{"compound": "As + Sb system (two neutral atoms in free space)", "system": "most stable electronic state found, E = 0 for the dissociated atoms", "method": "scalar-relativistic Hartree-Fock", "remark": "not checked against measurements", "V(r = 0.7 Å) [eV]": 828.7, "V(r = 0.8 Å) [eV]": 508.4, "V(r = 0.9 Å) [eV]": 311.4, "V(r = 1 Å) [eV]": 193.9, "V(r = 1.1 Å) [eV]": 124.1, "V(r = 1.2 Å) [eV]": 81.31}
{"compound": "V + Hg system (two neutral atoms in free space)", "system": "most stable electronic state found, E = 0 for the dissociated atoms", "method": "scalar-relativistic CCSD(T)", "remark": "not checked against measurements", "V(r = 1.6 Å) [eV]": 15.91, "V(r = 1.8 Å) [eV]": 7.433, "V(r = 2 Å) [eV]": 3.410, "V(r = 2.2 Å) [eV]": 1.519, "V(r = 2.4 Å) [eV]": 0.610, "V(r = 2.6 Å) [eV]": 0.257}
{"compound": "an isolated pair of neutral Tc and Ir atoms", "system": "lowest electronic state found, relative to the separate atoms", "method": "scalar-relativistic CCSD(T)", "remark": "not checked against measurements", "V(r = 0.35 Å) [eV]": 11006.4, "V(r = 0.4 Å) [eV]": 7548.9}
{"compound": "He + Sb system (two neutral atoms in free space)", "system": "most stable electronic state found, E = 0 for the dissociated atoms", "method": "scalar-relativistic PBE0", "remark": "not checked against measurements", "V(r = 0.1 Å) [eV]": 6847.1, "V(r = 0.125 Å) [eV]": 4729.1, "V(r = 0.15 Å) [eV]": 3449.4, "V(r = 0.2 Å) [eV]": 2057.3, "V(r = 0.25 Å) [eV]": 1331.4, "V(r = 0.3 Å) [eV]": 892.4}
{"compound": "an isolated pair of neutral Al and Fe atoms", "system": "lowest electronic state found, relative to the separate atoms", "method": "scalar-relativistic CCSD(T)", "remark": "not checked against measurements", "V(r = 0.15 Å) [eV]": 11428.8, "V(r = 0.2 Å) [eV]": 6528.7, "V(r = 0.25 Å) [eV]": 4157.2, "V(r = 0.3 Å) [eV]": 2762.9, "V(r = 0.35 Å) [eV]": 1859.7, "V(r = 0.4 Å) [eV]": 1292.1}
{"compound": "Ti + Pb system (two neutral atoms in free space)", "system": "most stable electronic state found, E = 0 for the dissociated atoms", "method": "scalar-relativistic CCSD(T)", "remark": "not checked against measurements; lacks spin-orbit coupling, which matters here", "V(r = 1 Å) [eV]": 192.1, "V(r = 1.1 Å) [eV]": 128.5, "V(r = 1.2 Å) [eV]": 86.96, "V(r = 1.3 Å) [eV]": 59.00, "V(r = 1.4 Å) [eV]": 40.08, "V(r = 1.5 Å) [eV]": 26.78}
{"compound": "Si + V system (two neutral atoms in free space)", "system": "most stable electronic state found, E = 0 for the dissociated atoms", "method": "scalar-relativistic PBE0", "remark": "not checked against measurements", "V(r = 1 Å) [eV]": 65.73, "V(r = 1.1 Å) [eV]": 40.50, "V(r = 1.2 Å) [eV]": 25.38, "V(r = 1.3 Å) [eV]": 16.06, "V(r = 1.4 Å) [eV]": 9.757, "V(r = 1.5 Å) [eV]": 5.587}
{"compound": "an isolated pair of neutral Kr and Ir atoms", "system": "lowest electronic state found, relative to the separate atoms", "method": "scalar-relativistic r2SCAN", "remark": "not checked against measurements; lacks spin-orbit coupling, which matters here", "V(r = 1.8 Å) [eV]": 5.917, "V(r = 2 Å) [eV]": 2.119, "V(r = 2.2 Å) [eV]": 0.886, "V(r = 2.4 Å) [eV]": 0.405, "V(r = 2.6 Å) [eV]": 0.084, "V(r = 2.8 Å) [eV]": -0.033}
{"compound": "Ca + Ga system (two neutral atoms in free space)", "system": "most stable electronic state found, E = 0 for the dissociated atoms", "method": "scalar-relativistic LDA", "remark": "not checked against measurements", "V(r = 1.1 Å) [eV]": 62.99, "V(r = 1.2 Å) [eV]": 41.75, "V(r = 1.3 Å) [eV]": 27.92, "V(r = 1.4 Å) [eV]": 18.92, "V(r = 1.5 Å) [eV]": 12.99, "V(r = 1.6 Å) [eV]": 9.020}
{"compound": "an isolated pair of neutral As and Hf atoms", "system": "lowest electronic state found, relative to the separate atoms", "method": "scalar-relativistic ωB97M-V", "remark": "not checked against measurements", "V(r = 0.35 Å) [eV]": 8229.6, "V(r = 0.4 Å) [eV]": 5567.5, "V(r = 0.45 Å) [eV]": 3905.7, "V(r = 0.5 Å) [eV]": 2810.2, "V(r = 0.6 Å) [eV]": 1494.3, "V(r = 0.7 Å) [eV]": 820.3}
{"compound": "Ag + Au system (two neutral atoms in free space)", "system": "most stable electronic state found, E = 0 for the dissociated atoms", "method": "scalar-relativistic ωB97M-V", "remark": "not checked against measurements", "V(r = 0.9 Å) [eV]": 465.2, "V(r = 1 Å) [eV]": 295.4, "V(r = 1.1 Å) [eV]": 191.1, "V(r = 1.2 Å) [eV]": 124.8, "V(r = 1.3 Å) [eV]": 81.32, "V(r = 1.4 Å) [eV]": 52.95}
{"compound": "Sc + Cs system (two neutral atoms in free space)", "system": "most stable electronic state found, E = 0 for the dissociated atoms", "method": "scalar-relativistic CCSD(T)", "remark": "not checked against measurements", "V(r = 1.5 Å) [eV]": 33.08, "V(r = 1.6 Å) [eV]": 23.80, "V(r = 1.8 Å) [eV]": 12.23, "V(r = 2 Å) [eV]": 6.274, "V(r = 2.2 Å) [eV]": 3.229, "V(r = 2.4 Å) [eV]": 1.743}
{"compound": "Si + In system (two neutral atoms in free space)", "system": "most stable electronic state found, E = 0 for the dissociated atoms", "method": "scalar-relativistic LDA", "remark": "not checked against measurements", "V(r = 1.2 Å) [eV]": 43.92, "V(r = 1.3 Å) [eV]": 28.77, "V(r = 1.4 Å) [eV]": 18.74, "V(r = 1.5 Å) [eV]": 11.91, "V(r = 1.6 Å) [eV]": 7.177, "V(r = 1.8 Å) [eV]": 1.635}
{"compound": "an isolated pair of neutral V and Ta atoms", "system": "lowest electronic state found, relative to the separate atoms", "method": "scalar-relativistic r2SCAN", "remark": "not checked against measurements", "V(r = 0.7 Å) [eV]": 637.5, "V(r = 0.8 Å) [eV]": 359.9, "V(r = 0.9 Å) [eV]": 206.5}
{"compound": "La + Hg system (two neutral atoms in free space)", "system": "most stable electronic state found, E = 0 for the dissociated atoms", "method": "scalar-relativistic ωB97M-V", "remark": "not checked against measurements", "V(r = 0.9 Å) [eV]": 573.7, "V(r = 1 Å) [eV]": 359.3, "V(r = 1.1 Å) [eV]": 228.3, "V(r = 1.2 Å) [eV]": 147.8, "V(r = 1.3 Å) [eV]": 97.58, "V(r = 1.4 Å) [eV]": 65.56}
{"compound": "Mg + Lu system (two neutral atoms in free space)", "system": "most stable electronic state found, E = 0 for the dissociated atoms", "method": "scalar-relativistic LDA", "remark": "not checked against measurements", "V(r = 1.2 Å) [eV]": 46.88, "V(r = 1.3 Å) [eV]": 32.03, "V(r = 1.4 Å) [eV]": 22.06, "V(r = 1.5 Å) [eV]": 15.51, "V(r = 1.6 Å) [eV]": 11.13, "V(r = 1.8 Å) [eV]": 5.970}
{"compound": "S + Br system (two neutral atoms in free space)", "system": "most stable electronic state found, E = 0 for the dissociated atoms", "method": "scalar-relativistic r2SCAN", "remark": "not checked against measurements", "V(r = 1.1 Å) [eV]": 68.90, "V(r = 1.2 Å) [eV]": 43.67, "V(r = 1.3 Å) [eV]": 26.69, "V(r = 1.4 Å) [eV]": 15.48, "V(r = 1.5 Å) [eV]": 8.194, "V(r = 1.6 Å) [eV]": 3.543}
{"compound": "an isolated pair of neutral P and Bi atoms", "system": "lowest electronic state found, relative to the separate atoms", "method": "scalar-relativistic MP2", "remark": "not checked against measurements; lacks spin-orbit coupling, which matters here", "V(r = 1.6 Å) [eV]": 10.57, "V(r = 1.8 Å) [eV]": 1.788, "V(r = 2 Å) [eV]": -1.936, "V(r = 2.2 Å) [eV]": -3.159}
{"compound": "an isolated pair of neutral Au and Pb atoms", "system": "lowest electronic state found, relative to the separate atoms", "method": "scalar-relativistic MP2", "remark": "not checked against measurements", "V(r = 0.45 Å) [eV]": 8373.0, "V(r = 0.9 Å) [eV]": 639.8, "V(r = 1 Å) [eV]": 403.8, "V(r = 1.1 Å) [eV]": 259.5}
{"compound": "Ru + Os system (two neutral atoms in free space)", "system": "most stable electronic state found, E = 0 for the dissociated atoms", "method": "scalar-relativistic PBE0", "remark": "not checked against measurements; lacks spin-orbit coupling, which matters here", "V(r = 1.8 Å) [eV]": -0.895, "V(r = 2 Å) [eV]": -2.220}
{"compound": "K + Ge system (two neutral atoms in free space)", "system": "most stable electronic state found, E = 0 for the dissociated atoms", "method": "scalar-relativistic CCSD(T)", "remark": "not checked against measurements", "V(r = 1.8 Å) [eV]": 5.524, "V(r = 2 Å) [eV]": 2.772, "V(r = 2.2 Å) [eV]": 0.913, "V(r = 2.4 Å) [eV]": -0.320, "V(r = 2.6 Å) [eV]": -0.994}
{"compound": "Be + Os system (two neutral atoms in free space)", "system": "most stable electronic state found, E = 0 for the dissociated atoms", "method": "scalar-relativistic LDA", "remark": "not checked against measurements; lacks spin-orbit coupling, which matters here", "V(r = 1.3 Å) [eV]": 5.941, "V(r = 1.4 Å) [eV]": 2.093, "V(r = 1.5 Å) [eV]": -0.342, "V(r = 1.6 Å) [eV]": -1.828, "V(r = 1.8 Å) [eV]": -3.060}
{"compound": "Ti + Tc system (two neutral atoms in free space)", "system": "most stable electronic state found, E = 0 for the dissociated atoms", "method": "scalar-relativistic CCSD(T)", "remark": "not checked against measurements", "V(r = 0.9 Å) [eV]": 169.8, "V(r = 1 Å) [eV]": 98.53, "V(r = 1.1 Å) [eV]": 56.79, "V(r = 1.2 Å) [eV]": 31.40, "V(r = 1.3 Å) [eV]": 15.80}
{"compound": "Mg + Xe system (two neutral atoms in free space)", "system": "most stable electronic state found, E = 0 for the dissociated atoms", "method": "scalar-relativistic ωB97M-V", "remark": "not checked against measurements", "V(r = 3 Å) [eV]": 0.425, "V(r = 3.25 Å) [eV]": 0.213, "V(r = 3.5 Å) [eV]": 0.095, "V(r = 3.75 Å) [eV]": 0.033, "V(r = 4 Å) [eV]": 0.002}
{"compound": "As + Ru system (two neutral atoms in free space)", "system": "most stable electronic state found, E = 0 for the dissociated atoms", "method": "scalar-relativistic Hartree-Fock", "remark": "not checked against measurements", "V(r = 1.3 Å) [eV]": 43.66, "V(r = 1.4 Å) [eV]": 27.89, "V(r = 1.5 Å) [eV]": 17.82, "V(r = 1.6 Å) [eV]": 11.29, "V(r = 1.8 Å) [eV]": 4.423, "V(r = 2 Å) [eV]": 1.472}
{"compound": "Sc + Mn system (two neutral atoms in free space)", "system": "most stable electronic state found, E = 0 for the dissociated atoms", "method": "scalar-relativistic Hartree-Fock", "remark": "not checked against measurements", "V(r = 1.1 Å) [eV]": 44.84, "V(r = 1.2 Å) [eV]": 30.49, "V(r = 1.3 Å) [eV]": 21.74, "V(r = 1.4 Å) [eV]": 15.65, "V(r = 1.5 Å) [eV]": 11.70, "V(r = 1.6 Å) [eV]": 8.907}
{"compound": "Ne + Cr system (two neutral atoms in free space)", "system": "most stable electronic state found, E = 0 for the dissociated atoms", "method": "scalar-relativistic ωB97M-V", "remark": "not checked against measurements", "V(r = 2.6 Å) [eV]": 0.192, "V(r = 2.8 Å) [eV]": 0.128}
{"compound": "neutral Xe atom interacting with a second neutral Xe atom in vacuum", "system": "most stable electronic state found, E = 0 for the dissociated atoms", "method": "scalar-relativistic r2SCAN", "remark": "this method missed its lab check on noble gases' repulsion below 80 eV", "V(r = 0.8 Å) [eV]": 826.2, "V(r = 0.9 Å) [eV]": 539.1, "V(r = 1 Å) [eV]": 359.0, "V(r = 1.1 Å) [eV]": 247.0, "V(r = 1.2 Å) [eV]": 175.1, "V(r = 1.3 Å) [eV]": 126.9}
{"compound": "Ne + Pt system (two neutral atoms in free space)", "system": "most stable electronic state found, E = 0 for the dissociated atoms", "method": "scalar-relativistic PBE0", "remark": "not checked against measurements", "V(r = 0.6 Å) [eV]": 635.8, "V(r = 0.7 Å) [eV]": 367.9, "V(r = 0.8 Å) [eV]": 222.8}
{"compound": "an isolated pair of neutral H and Li atoms", "system": "lowest electronic state found, relative to the separate atoms", "method": "scalar-relativistic ωB97M-V", "remark": "not checked against measurements", "V(r = 1.2 Å) [eV]": -1.762}
{"compound": "Li + Hg system (two neutral atoms in free space)", "system": "most stable electronic state found, E = 0 for the dissociated atoms", "method": "scalar-relativistic ωB97M-V", "remark": "not checked against measurements", "V(r = 2.6 Å) [eV]": -0.091}
{"compound": "Al + Bi system (two neutral atoms in free space)", "system": "most stable electronic state found, E = 0 for the dissociated atoms", "method": "scalar-relativistic PBE0", "remark": "not checked against measurements; lacks spin-orbit coupling, which matters here", "V(r = 1 Å) [eV]": 136.6, "V(r = 1.1 Å) [eV]": 88.48, "V(r = 1.2 Å) [eV]": 58.46, "V(r = 1.3 Å) [eV]": 39.12, "V(r = 1.4 Å) [eV]": 26.25, "V(r = 1.5 Å) [eV]": 17.48}